Simulation summary

DFT-r2SCAN gives Zr2Sc2GeS8 [P21/c] a bulk modulus of 44 GPa.
RPBE gives BiGa [P-3m1] (remark: on (10−11)) a DFT-RPBE potential of zero charge (pzc) of -1.03 V and a C_dl (RPBE) of 14.9 μF/cm².
DFT-r2SCAN gives Al6Hf5Ca2NaC10 [P-3m1] a heat of formation of -0.57 eV atom⁻¹.
DFT-r2SCAN predicts that a (100) slab of Ga12O17 [C2/m] has an adsorption energy (E_ad) of an intact H2O molecule with the exchange-correlation functional employed of -0.87 eV.
DFT-r2SCAN predicts that ZnPt2Co [P4/mmm] has a total magnetic moment per atom of 0.00 Bohr magnetons per atom.
DFT-r2SCAN predicts that the (001) surface of Y3Zr2Sn2Ge [Cmcm] has a work function Φ of 3.11 eV.
DFT-r2SCAN gives a (110) slab of V4Ga6Ca5O24 [I4122] (remark: may be polar) a specific surface energy of 1.52 J/m2.
PET-MAD, by classical dynamics gives Mg15CaO16 [Cmmm] (temperature: 1600) an average coefficient of linear thermal expansion between 300 K and 1600 K from MD simulations using a universal machine-learning potential of 17.3 10⁻⁶/K.
RPBE gives a (101) slab of CoLuSi [Pnma] an adsorption energy of intact N2 (RPBE) of -0.94 eV.
DFT-r2SCAN predicts that BeZnF4 [Cmcm] has a bulk modulus of 58 GPa.
DFT-HSE06 predicts that Ti2Mn2Sr3BaO12 [Pmmm] has a computed VBM–CBM gap of 2.29 eV.
DFT-HSE06 predicts that CuGe2P3 [Cc] has a computed direct band gap of 1.09 eV. When CuGe2P3 (E1, F-43m) is measured, the optical gap is 0.9 eV (powder, 300 K, diffuse reflection).
RPBE predicts that a (112) slab of ReLaBa2O6 [C2/m] (remark: on (112), nearest to La and O) has a RPBE energy of H2 fragments coadsorbed on neighboring sites of -0.11 eV.
DFT-r2SCAN gives NbO5As [P4/n] a shear modulus of elasticity of 54 GPa and a Young's modulus of elasticity of 124 GPa.
derived from a search for surface states (r2SCAN) predicts that BeZnSi2N4 [Pmn21] has a semi-local surface gap normalised to the bulk value, E_g,surf/E_g,bulk of 75 %.
r2SCAN+rVV10 predicts that Ag2K13P5 [P63/mmc] has a heat of formation of -0.39 eV atom⁻¹.
r2SCAN+rVV10 gives Ni2Pr2Br [P63/mmc] a heat of formation of -0.85 eV atom⁻¹.
DFT-r2SCAN gives a (100) slab of WTiO4 [P21/c] a specific surface energy of 1.63 J/m2.
DFT-r2SCAN gives WFe39Co2Si12As4 [Cmm2] (remark: the magnetic order is undecided) a highest magnetic moment on any atom of 2.90 Bohr magnetons, a saturation magnetization of 1.50 T, an abs((N_↑ − N_↓)/(N_↑ + N_↓)) at E_F of 33 % and a ferromagnetic stabilization energy relative to the lowest competing magnetic order of 0.0 meV per magnetic atom.
r2SCAN+rVV10 predicts that LiBaMgGaSiN4 [I-4] has a total magnetic moment per atom of 0.00 Bohr magnetons per atom.
DFT-PBEsol gives Ba2Nb4O7 [I4/mmm] a total magnetic moment per atom of 0.00 Bohr magnetons per atom.
DFT-PBEsol predicts that AlRh4VMg2 [Fd-3m] has a total magnetic moment per atom of 0.00 Bohr magnetons per atom.
DFT-r2SCAN predicts that AlZr2Si [Amm2] has a bulk modulus of 129 GPa.
DFT-r2SCAN predicts that a (101) slab of Ga32As8P23N [P-42m] has a specific surface energy of 0.83 J/m2.
DFT-r2SCAN gives Y4BiSe4 [I4/m] a heat of formation of -1.87 eV atom⁻¹.
DFT-HSE06 predicts that Al4Ga2In3As9 [Imm2] has a computed direct band gap of 1.54 eV and a computed E_gap with SO coupling of 1.45 eV.
a learned potential, on a structure that the potential relaxed and DFT didn't predicts that Zn6Os2Ru7 [P-3c1] has a V_MLIP (MLIP-relaxed geometry, not DFT-relaxed) of 13.85 Å³/atom, a MLIP formation energy (MLIP-relaxed structure, no DFT relaxation) of 0.016 eV atom⁻¹ and a ML-potential decomposition energy (negative if stable, structure relaxed by the potential and not by DFT) of 102 meV atom⁻¹.
DFT-r2SCAN gives Al4Au2Os2Co [I4/mmm] a total magnetic moment per atom of 0.00 Bohr magnetons per atom.
r2SCANh gives Ta7La7NaIO32 [P1] a ρ_calc of 7.40 g cm⁻³ and a decomposition energy (negative if stable) of 10 meV atom⁻¹.
DFT-r2SCAN gives hexagonal Y2O2S [P-3m1] an electron effective mass in the lightest direction of 0.64 m_e, a heaviest principal electron mass of 0.87 m_e, a m*_DOS,e of 1.10 m_e, an energy separation to the next conduction band at the CBM of 2.36 eV, a smallest vertical gap to the next band up among states near the conduction band edge of 2.03 eV and a magnitude of the exchange splitting of the conduction band edge of 0.00 eV.
r2SCAN+rVV10 gives Cu2NS4 [C2/m] a ρ_calc of 3.71 g cm⁻³, a decomposition energy (negative if stable) of 64 meV atom⁻¹, a cohesion energy of 3.75 eV atom⁻¹ and a D(E_F) of 0.33 per eV per atom.
DFT-r2SCAN predicts that Pr5CaC2Br9 [Cm] has an average volume per atom of 32.9 Å³/atom.